[hybrid DFT (HSE06)] Ni2K3SbO6 (C2/m): theoretical energy gap = 4.23 eV
[DFT (r2SCAN)] γ-lanthanum metal: theoretical energy gap = 0.00 eV [measured: band gap = 0 eV (γ, metallic, no gap)]
[hybrid DFT (HSE06)] CsSbTeO6 (Imma): theoretical energy gap = 2.62 eV
[hybrid DFT (HSE06)] Cs4Sb2O5 (Cm): theoretical energy gap = 3.80 eV
[hybrid DFT (HSE06)] Ti2CaO4 (Pmmn): theoretical energy gap = 2.09 eV
[hybrid DFT (HSE06)] PdCoNa2O4 (P2/m): theoretical energy gap = 1.57 eV
[hybrid DFT (HSE06)] V8BaO16 (P-1): theoretical energy gap = 1.30 eV
[DFT (r2SCAN)] RuCu3Cl2F6 (C2/m): theoretical energy gap = 0.00 eV
[hybrid DFT (HSE06)] GaBa4SbO8 (Cmmm): theoretical energy gap = 4.34 eV
[hybrid DFT (HSE06)] Li3Ni2C4O12 (P1): theoretical energy gap = 1.63 eV
[hybrid DFT (HSE06)] NbIn2Br4Cl2 (C2/m): theoretical energy gap = 1.23 eV
[hybrid DFT (HSE06)] MgCuGeO4 (Imma): theoretical energy gap = 3.73 eV
[hybrid DFT (HSE06)] OsTlF6 (R-3m): theoretical energy gap = 3.51 eV
[hybrid DFT (HSE06)] RhBa6S2Br3 (C2/m): theoretical energy gap = 0.00 eV
[DFT (r2SCAN)] La2RuCu3Ge4 (P-4m2): theoretical energy gap = 0.00 eV
[DFT (r2SCAN)] Sr2N2Br (C2/c): theoretical energy gap = 0.18 eV
[DFT (r2SCAN)] CrW (Imma): theoretical energy gap = 0.00 eV
[hybrid DFT (HSE06)] CoNb2O6 (Pbcn): theoretical energy gap = 3.64 eV
[hybrid DFT (HSE06)] W2InCuO8 (C2/c): theoretical energy gap = 1.69 eV
[hybrid DFT (HSE06)] GaInFeO4 (Imma): theoretical energy gap = 1.24 eV
[hybrid DFT (HSE06)] CrGeNbO6 (P42nm): theoretical energy gap = 3.30 eV
[hybrid DFT (HSE06)] K4OF2 (Pbam): theoretical energy gap = 3.20 eV
[r2SCAN+U+rVV10] Tl3InCr2Cl9 (P-3m1): theoretical energy gap = 0.00 eV
[DFT (r2SCAN)] TlTh (Pbcm): theoretical energy gap = 0.00 eV
[r2SCAN+rVV10] VRb4Te4 (P4_2/nmc): theoretical energy gap = 0.34 eV
[hybrid DFT (HSE06)] NbAc2LiO6 (P2_1/c): theoretical energy gap = 5.06 eV
[DFT (r2SCAN)] Pd2Mg2Sc3 (C2/m): theoretical energy gap = 0.00 eV
[DFT (r2SCAN)] GaScO3 (R-3): theoretical energy gap = 4.90 eV
[DFT (r2SCAN)] Na3BaN4O12 (R32): theoretical energy gap = 0.00 eV
[hybrid DFT (HSE06)] Ti2InCl8 (C2/m): theoretical energy gap = 0.30 eV
[hybrid DFT (HSE06)] CrLiBO3 (P-1): theoretical energy gap = 3.68 eV
[hybrid DFT (HSE06)] V2NiTe2O10 (P-1): theoretical energy gap = 3.02 eV